* ZnSiSbAs in Pc, 2 + 2 superlattice: PBEsol average electron effective mass 0.06 m₀
* cubic MgZnC in F-43m, #216, periodic 1/1 multilayer: PBEsol+D3 (remark: doubtful) average electron effective mass 0.09 m₀
* tetragonal Sr3MgSe2S2 in P4mm, #99, periodic 2/2 multilayer: GLLB-SC average electron effective mass 0.45 m₀
* monoclinic Ba2SrMgS4 in P2/m, #10: r2SCAN average electron effective mass 0.46 m₀
* Li2Lu2Pd2SiGe in R3m, 1 + 1 superlattice: TPSS average electron effective mass 0.35 m₀
* orthorhombic ordered SrSe0.25S0.25Te0.5 in Pmm2, #25: LDA average electron effective mass 0.35 m₀
* rhombohedral CdZn5S6 in R3, #146: LDA average electron effective mass 0.16 m₀
* orthorhombic RbKAgP in Ama2, #40: PBEsol+D3(BJ) average electron effective mass 0.42 m₀